Simulation summary

Q: What does r2SCAN+rVV10//rev-vdW-DF2 give for Al/Co-terminated CoAl(110) with adsorbed SiO (remark: the same calculation in rev-vdW-DF2 missed its lab check; the slab's lower magnetic state isn't used)?
A: The E_ads (negative if bound) is -3.23 eV and the formation energy referenced to gas-phase H₂O, SiH₄ and H₂ is -1.47 eV.

Q: What does r2SCAN+rVV10//rev-vdW-DF2 give for Rh(acac)(cod) adsorbed on Rh(111) precovered with 5.7 NH per nm² (1.57 nm² cell, acac: acetylacetonate, cod: 1,5-cyclooctadiene) (remark: the same calculation in rev-vdW-DF2 missed its lab check on clean surfaces; the slab's lower magnetic state isn't used)?
A: The E_ads (negative if bound) is -1.57 eV.

Q: What does rev-vdW-DF2 give for CH₃F on the Si-terminated (110) surface of Mo₃Si (remark: this method missed its lab check)?
A: The E_ads (negative if bound) is -0.30 eV and the formation energy referenced to gas-phase CH₄, HF and H₂ is 0.81 eV.

Task: estimate the RPBE-D3//r2SCAN+rVV10 result for Hf(OiPr)4 adsorbed on amorphous HfO2 with 6.7 OH per nm² (not dissociated, surface concentration 0.42E14 cm-2) (remark: not checked against measurements; one small patch, and a learned potential made the glass; counts from the monomer, though the vapour can be largely dimers).
Answer: adsorption energy E_ads (negative = exothermic) -2.62 eV

Q: What does rev-vdW-DF2 give for Si₃H₈ on Si-terminated tetragonal MoSi₂(112) (remark: this method missed its lab check)?
A: The E_ads (negative if bound) is -0.55 eV and the energy of formation from SiH₄(g) and H₂(g) is -0.39 eV.

Q: What does r2SCAN+rVV10 give for adsorbed H₂O₂ on bare Cu(111) (not dissociated, surface concentration 1.14E14 cm-2) (remark: this method missed its lab check; at best metastable, as a reacted form is lower in r2SCAN+rVV10)?
A: The adsorption energy E_ads (negative = exothermic) is -0.52 eV.

Task: estimate the r2SCAN+rVV10 result for (2,4-dimethylpentadienyl)(ethylcyclopentadienyl)ruthenium adsorbed on TiN(111), with a full layer of NH in the places of the next N (not dissociated, surface concentration 1.08E14 cm-2) (remark: not checked against measurements; an idealized termination).
Answer: adsorption energy E_ads (negative = exothermic) -0.91 eV

Q: What does rev-vdW-DF2 give for W(CO)₆ on clean NiAl(110) (not dissociated, surface concentration 1.08E14 cm-2) (remark: the same calculation in r2SCAN+rVV10 missed its lab check; at best metastable, as a reacted form is lower in r2SCAN+rVV10)?
A: The adsorption energy E_ads (negative = exothermic) is -0.65 eV.

Task: estimate the r2SCAN+rVV10 result for AlHMe2 adsorbed on bare Ru(0001) (not dissociated, surface concentration 0.99E14 cm-2) (remark: this method missed its lab check; counts from the monomer, though the vapour can be largely dimers; at best metastable, as a reacted form is lower in r2SCAN+rVV10).
Answer: adsorption energy E_ads (negative = exothermic) -2.99 eV

Task: estimate the r2SCAN+rVV10//rev-vdW-DF2 result for SiCl₃OCH₃ on the Si-terminated (101̄2) surface of NbSi₂ (remark: the same calculation in rev-vdW-DF2 missed its lab check).
Answer: E_ads (negative if bound) -0.51 eV and ΔE_form against gas-phase CH₄, H₂O, SiH₄, HCl and H₂ -2.79 eV

Task: estimate the r2SCAN+rVV10//rev-vdW-DF2 result for surface-bound Al(N(CH₃)₂)2F on RuAl(100) with aluminum termination (remark: the same calculation in rev-vdW-DF2 missed its lab check).
Answer: E_ads (negative if bound) -3.71 eV and formation energy relative to Al(s), CH₄(g), NH₃(g), HF(g) and H₂(g) -1.26 eV

Q: What does RPBE-D3//r2SCAN+rVV10 give for Si₂Cl₆-adsorbed α-cristobalite SiO₂ (101) surface, 4.9 single silanol groups/nm² (not dissociated, surface concentration 0.61E14 cm-2) (remark: the same calculation in r2SCAN+rVV10 missed its lab check)?
A: The adsorption energy E_ads (negative = exothermic) is -0.48 eV.

Q: What does RPBE//rev-vdW-DF2 give for SiH₃CH₃ on CsCl-type RuSi(110) terminated by both Ru and Si (remark: the same calculation in rev-vdW-DF2 missed its lab check)?
A: The E_ads (negative if bound) is -0.89 eV and the formation energy referenced to gas-phase CH₄, SiH₄ and H₂ is -0.56 eV.

Q: What does r2SCAN+rVV10//rev-vdW-DF2 give for BH₂Cl/Mo(321) (remark: the same calculation in rev-vdW-DF2 missed its lab check; some starts fell apart, so it may be short-lived)?
A: The E_ads (negative if bound) is -2.96 eV and the formation energy referenced to gas-phase BH₃, HCl and H₂ is -3.91 eV.

Task: estimate the HSE06-D3//r2SCAN+rVV10 result for Cl₂ on clean monoclinic ZrO₂(1̄11) (not dissociated, surface concentration 0.75E14 cm-2) (remark: not checked against measurements; at best metastable, as a reacted form is lower in r2SCAN+rVV10).
Answer: adsorption energy E_ads (negative = exothermic) -0.68 eV

Q: What does optB88-vdW//rev-vdW-DF2 give for CH3 adsorbed on Al-terminated θ-CuAl2(001) precovered with 15.7 Al per nm² (cell cross-section 1.46 nm^2) (remark: the same calculation in rev-vdW-DF2 missed its lab check on clean surfaces)?
A: The E_ads (negative if bound) is -2.38 eV and the adsorption energy relative to that on the clean surface (positive = destabilized) is -0.08 eV.